Simulation summary

At the PBEsol ΔSCF on r²SCAN+rVV10 geometries level, a surface Al atom (bonded to 3 O, and to Cl of the adsorbate; 0.4 Å above the adsorbate-free surface's top heavy atom) beside reacted Si2Cl6 (split into Cl5Si2 (on Al and O) and Cl (on Al)) on clean (0001) face of Al$_2$O$_3$ in the alpha phase (coverage 0.73 per nm²) (remark: its lab check passed, but had no case like this; its calibration, in a metal, may not carry over; other products may be lower) shows a core-level Al 2p3/2 binding energy (from the vacuum level of the adsorbate-free surface, calibrated to one measured line) of 79.14 eV.
At the RPBE ΔSCF on r²SCAN+rVV10 geometries level, a surface Al atom (bonded to 6 Ru and 2 Al, and to N and Ta of the adsorbate; 0.2 Å above the adsorbate-free surface's top heavy atom) beside reacted Ta(NMe2)5 (split into C8H24N4Ta (on Al and Ru), C2H5N (on Al and Ru) and H (on Ru)) on clean RuAl(110) surface (coverage 1.00 per nm²) (remark: its lab check passed, but had no case like this; its calibration, in a metal, may not carry over; other products may be lower) shows a core-level Al 2p3/2 binding energy (from the Fermi level, calibrated to one measured line) of 72.60 eV.
At the r²SCAN ΔSCF on r²SCAN+rVV10 geometries level, a surface Al atom (bonded to 6 Ni and 4 Al, and to Ga of the adsorbate; level with the adsorbate-free surface's top heavy atom) beside reacted GaEt3 (split into C4H10Ga (on Al and Ni) and C2H5 (on Al and Ni)) on clean NiAl(110) surface (coverage 1.08 per nm²) (remark: its lab check passed, but had no case like this; its calibration, in a metal, may not carry over; other products may be lower) shows a core-level Al 2p3/2 binding energy (from the Fermi level, calibrated to one measured line) of 72.48 eV.